Calculated properties

* reaction Ti(cyclo[CCHCHCHCH])Cl3* → TiCl3* + cyclo[CCHCHCHCH]* on Si/Ti-terminated C54-TiSi2(131) (axes a < b < c): rev-vdW-DF2 (remark: this method missed its lab check; an adsorbate's ring lies on the surface, and has nearly left its metal; close to its periodic image, so may depend on the cell's size; the saddle has no imaginary mode on a rigid slab; the barrier may be too low, as DFT didn't follow the whole path; the saddle is mainly another motion than the bond's breaking) activation barrier from the adsorbed reactant 1.08 eV
* the reaction CH3CH2OH* → CH3CHOH* + H* on Rh(111) precovered with 1.9 acac per nm², 1.57 nm² cell, acac: acetylacetonate: optB88-vdW//rev-vdW-DF2 (remark: the same calculation in rev-vdW-DF2 missed its lab check on clean surfaces' barriers) activation barrier from the adsorbed reactant 0.96 eV, reverse activation barrier from the separately adsorbed products 0.64 eV
* the reaction SiBr2CH3* → CH3* + SiBr2* on W(110): r2SCAN+rVV10//rev-vdW-DF2 (remark: the same calculation in rev-vdW-DF2 missed its lab check; the barrier may be far too high, as the path may not begin at the reactant's lowest pose; only an estimate, as no saddle converged; a reactant or product has no intact minimum; further bonds break past the saddle) activation barrier from the adsorbed reactant 1.93 eV
* Mo(acac)3* → Mo(CH₃C(O)CC(CH₃)O)(acac)2* + H* on Mo(110) with 9.1 H nm⁻² preadsorbed, 1.75 nm² cell, acac: acetylacetonate: r2SCAN+rVV10//rev-vdW-DF2 (remark: the same calculation in rev-vdW-DF2 missed its lab check on clean surfaces' barriers) activation barrier from the adsorbed reactant 0.65 eV, energy of the transition state relative to the gas-phase reactant -5.05 eV, energy of the transition state less that on the clean surface, both relative to the gas 1.36 eV